Computed values

Si (space group Fd-3m), ordered alloy with N on 1 of 16 Si sites, neutral Si15N cell of symmetry R3m, in shear on (111) along [11-2], other stresses relaxed by r²SCAN (remark: the structure may change to another form before the highest stress; the cell distorts with no load, and only one orientation of that was followed) -> normal strain εn across the shear plane at γ = 16.6% -1.3 %, normal strain εn across the shear plane at γ = 20.1% -1.4 %, normal strain εn across the shear plane at γ = 23.6% -1.5 %, normal strain εn across the shear plane at γ = 27.1% -1.7 %, normal strain εn across the shear plane at γ = 30.6% -2.0 %, normal strain εn across the shear plane at γ = 34.1% -2.3 %